Computed values

tetragonal Li₁₂Na₃O₁₆RbSi₄ in I4/m / r2SCAN / field gradient Vzz (Rb): -1.61 ×10²¹ V/m² / field gradient's asymmetry (Rb): 0.00 / quadrupole coupling size (Rb): 5.20 MHz / highest NQR line (Rb): 2.60 MHz / field gradient Vzz (Si): 1.19 ×10²¹ V/m² / field gradient's asymmetry (Si): 0.09
orthorhombic Ba₂Pd₅Sn₄ in Fmmm / r2SCAN / field gradient Vzz (Ba): 8.70 ×10²¹ V/m² / field gradient's asymmetry (Ba): 0.66 / quadrupole coupling size (Ba): 49.7 MHz / highest NQR line (Ba): 26.6 MHz / field gradient Vzz (Sn): -11.5 ×10²¹ V/m² / field gradient's asymmetry (Sn): 0.71
orthorhombic GeLaSi in Immm / r2SCAN / field gradient Vzz (La): -4.23 ×10²¹ V/m² / field gradient's asymmetry (La): 0.87 / quadrupole coupling size (La): 21.1 MHz / highest NQR line (La): 4.15 MHz / field gradient Vzz (Ge): -9.09 ×10²¹ V/m² / field gradient's asymmetry (Ge): 0.55
tetragonal AuLa₂Ni₃Sb₄ in P-4m2 / r2SCAN / field gradient Vzz (La): -0.43 ×10²¹ V/m² / field gradient's asymmetry (La): 0.53 / quadrupole coupling size (La): 2.12 MHz / highest NQR line (La): 0.442 MHz
Ba3PoO6 in P21/c / r2SCAN / field gradient Vzz (Po): -2.62 ×10²¹ V/m² / field gradient's asymmetry (Po): 0.92
orthorhombic Cl₃Na₂Tl in Pmc2₁ / r2SCAN+rVV10 / field gradient Vzz (Tl): -2.27 ×10²¹ V/m² / field gradient's asymmetry (Tl): 0.12
tetragonal AuGe₂Sc₂ in P4/mbm / r2SCAN / field gradient Vzz (Sc): -2.11 ×10²¹ V/m² / field gradient's asymmetry (Sc): 0.75 / quadrupole coupling size (Sc): 11.2 MHz / highest NQR line (Sc): 2.26 MHz / field gradient Vzz (Ge): -12.3 ×10²¹ V/m² / field gradient's asymmetry (Ge): 0.04
hexagonal Ir₃Nb in P6₃/mmc / r2SCAN / field gradient Vzz (Nb): -3.12 ×10²¹ V/m² / field gradient's asymmetry (Nb): 0.00 / quadrupole coupling size (Nb): 24.1 MHz / highest NQR line (Nb): 4.02 MHz
tetragonal La₂OScZn in P4/mmm / r2SCAN / field gradient Vzz (O): -2.52 ×10²¹ V/m² / field gradient's asymmetry (O): 0.00 / quadrupole coupling size (O): 1.56 MHz / highest NQR line (O): 0.467 MHz
Rh2SiAs in Pmn21 / r2SCAN / field gradient Vzz (Si): 3.44 ×10²¹ V/m² / field gradient's asymmetry (Si): 0.92 / field gradient Vzz (As): -9.53 ×10²¹ V/m² / field gradient's asymmetry (As): 0.61 / quadrupole coupling size (As): 71.7 MHz / highest NQR line (As): 38.0 MHz
LaMnSi2 in Cmcm / r2SCAN / field gradient Vzz (La): -0.75 ×10²¹ V/m² / field gradient's asymmetry (La): 0.42 / quadrupole coupling size (La): 3.74 MHz / highest NQR line (La): 0.787 MHz / field gradient Vzz (Mn): -1.06 ×10²¹ V/m² / field gradient's asymmetry (Mn): 0.10
orthorhombic IrNbZn in Cmcm / r2SCAN / field gradient Vzz (Nb): 4.49 ×10²¹ V/m² / field gradient's asymmetry (Nb): 0.40 / quadrupole coupling size (Nb): 34.8 MHz / highest NQR line (Nb): 5.72 MHz / field gradient Vzz (Zn): 8.66 ×10²¹ V/m² / field gradient's asymmetry (Zn): 0.04
PaSnCl6 in R-3 / r2SCAN+rVV10 / field gradient Vzz (Sn): -0.101 ×10²¹ V/m² / field gradient's asymmetry (Sn): 0.00 / field gradient Vzz (Cl): 6.88 ×10²¹ V/m² / field gradient's asymmetry (Cl): 0.40 / quadrupole coupling size (Cl): 13.6 MHz / highest NQR line (Cl): 6.97 MHz
tetragonal Au₃Ge₄La₂Ti in P-4m2 / r2SCAN / field gradient Vzz (La): 4.07 ×10²¹ V/m² / field gradient's asymmetry (La): 0.86 / quadrupole coupling size (La): 20.3 MHz / highest NQR line (La): 4.00 MHz / field gradient Vzz (Ti): -2.97 ×10²¹ V/m² / field gradient's asymmetry (Ti): 0.00
orthorhombic AgLaMg₂ in Cmcm / r2SCAN / field gradient Vzz (La): -5.65 ×10²¹ V/m² / field gradient's asymmetry (La): 0.65 / quadrupole coupling size (La): 28.2 MHz / highest NQR line (La): 5.77 MHz / field gradient Vzz (Mg): -0.53 ×10²¹ V/m² / field gradient's asymmetry (Mg): 0.65
cubic Si₂Sr in P4₃32 / r2SCAN / field gradient Vzz (Sr): 3.64 ×10²¹ V/m² / field gradient's asymmetry (Sr): 0.00 / quadrupole coupling size (Sr): 26.9 MHz / highest NQR line (Sr): 4.48 MHz / field gradient Vzz (Si): -3.98 ×10²¹ V/m² / field gradient's asymmetry (Si): 0.00
rhombohedral I₄InRb in R3c / r2SCAN+rVV10 / field gradient Vzz (Rb): -2.02 ×10²¹ V/m² / field gradient's asymmetry (Rb): 0.62 / quadrupole coupling size (Rb): 6.53 MHz / highest NQR line (Rb): 3.47 MHz / field gradient Vzz (In): -2.53 ×10²¹ V/m² / field gradient's asymmetry (In): 0.92
Rb4MgCdPb2 in C2/m / r2SCAN / field gradient Vzz (Rb): -2.35 ×10²¹ V/m² / field gradient's asymmetry (Rb): 0.40 / quadrupole coupling size (Rb): 7.59 MHz / highest NQR line (Rb): 3.90 MHz / field gradient Vzz (Mg): -3.73 ×10²¹ V/m² / field gradient's asymmetry (Mg): 0.17
Fe3Co2 in R-3m / r2SCAN / field gradient Vzz (Co): 0.90 ×10²¹ V/m² / field gradient's asymmetry (Co): 0.00 / quadrupole coupling size (Co): 9.17 MHz / highest NQR line (Co): 1.96 MHz
orthorhombic Ni₂YZn₁₀ in Fmmm / r2SCAN / field gradient Vzz (Y): -4.65 ×10²¹ V/m² / field gradient's asymmetry (Y): 0.24 / field gradient Vzz (Ni): -1.53 ×10²¹ V/m² / field gradient's asymmetry (Ni): 0.59 / quadrupole coupling size (Ni): 5.98 MHz / highest NQR line (Ni): 3.16 MHz
trigonal CdCl₆MgSn in P-31c / r2SCAN+rVV10 / field gradient Vzz (Sn): -0.26 ×10²¹ V/m² / field gradient's asymmetry (Sn): 0.00 / field gradient Vzz (Cl): -8.78 ×10²¹ V/m² / field gradient's asymmetry (Cl): 0.59 / quadrupole coupling size (Cl): 17.3 MHz / highest NQR line (Cl): 9.16 MHz
Ti2VZnN in P4/mmm / r2SCAN / field gradient Vzz (N): -0.89 ×10²¹ V/m² / field gradient's asymmetry (N): 0.00 / quadrupole coupling size (N): 0.440 MHz / highest NQR line (N): 0.330 MHz
monoclinic I₂NiO₆ in P2₁ / r2SCAN / field gradient Vzz (Ni): 0.71 ×10²¹ V/m² / field gradient's asymmetry (Ni): 0.28 / quadrupole coupling size (Ni): 2.78 MHz / highest NQR line (Ni): 1.41 MHz
orthorhombic Ga₂Pd₂Sr₃ in Pbcm / r2SCAN / field gradient Vzz (Pd): 10.9 ×10²¹ V/m² / field gradient's asymmetry (Pd): 0.75 / quadrupole coupling size (Pd): 174 MHz / highest NQR line (Pd): 48.1 MHz
NaAgMnI4 in I-4 / r2SCAN+U+rVV10 / field gradient Vzz (Na): 0.35 ×10²¹ V/m² / field gradient's asymmetry (Na): 0.00 / quadrupole coupling size (Na): 0.880 MHz / highest NQR line (Na): 0.440 MHz / field gradient Vzz (Ag): 2.55 ×10²¹ V/m² / field gradient's asymmetry (Ag): 0.00
Y4ZnSe3 in I4/mmm / r2SCAN / field gradient Vzz (Zn): 1.54 ×10²¹ V/m² / field gradient's asymmetry (Zn): 0.00 / quadrupole coupling size (Zn): 4.53 MHz / highest NQR line (Zn): 1.36 MHz
monoclinic RhZn in C2/m / r2SCAN / field gradient Vzz (Rh): -2.89 ×10²¹ V/m² / field gradient's asymmetry (Rh): 0.03 / field gradient Vzz (Zn): -4.31 ×10²¹ V/m² / field gradient's asymmetry (Zn): 0.16 / quadrupole coupling size (Zn): 12.7 MHz / highest NQR line (Zn): 3.80 MHz
monoclinic Bi₂Se₆Tl₃Y in C2/m / r2SCAN+rVV10 / field gradient Vzz (Y): 1.12 ×10²¹ V/m² / field gradient's asymmetry (Y): 0.08 / field gradient Vzz (Bi): -3.07 ×10²¹ V/m² / field gradient's asymmetry (Bi): 0.04 / quadrupole coupling size (Bi): 31.3 MHz / highest NQR line (Bi): 5.22 MHz
tetragonal BPdRh₂Sc in P4/mmm / r2SCAN / field gradient Vzz (Pd): -4.28 ×10²¹ V/m² / field gradient's asymmetry (Pd): 0.00 / quadrupole coupling size (Pd): 68.3 MHz / highest NQR line (Pd): 20.5 MHz / field gradient Vzz (B): 0.37 ×10²¹ V/m² / field gradient's asymmetry (B): 0.00
Rb5NbO4F2 in Amm2 / r2SCAN / field gradient Vzz (Nb): -1.43 ×10²¹ V/m² / field gradient's asymmetry (Nb): 0.69 / quadrupole coupling size (Nb): 11.1 MHz / highest NQR line (Nb): 1.77 MHz / field gradient Vzz (F): -1.01 ×10²¹ V/m² / field gradient's asymmetry (F): 0.91
Ba2Fe2AlF11 in P32 / r2SCAN+U / field gradient Vzz (Al): 1.35 ×10²¹ V/m² / field gradient's asymmetry (Al): 0.68 / quadrupole coupling size (Al): 4.78 MHz / highest NQR line (Al): 1.33 MHz
orthorhombic Ca₄InN₂Sn in Amm2 / r2SCAN / field gradient Vzz (In): 8.74 ×10²¹ V/m² / field gradient's asymmetry (In): 0.28 / quadrupole coupling size (In): 163 MHz / highest NQR line (In): 27.0 MHz / field gradient Vzz (Sn): 17.3 ×10²¹ V/m² / field gradient's asymmetry (Sn): 0.12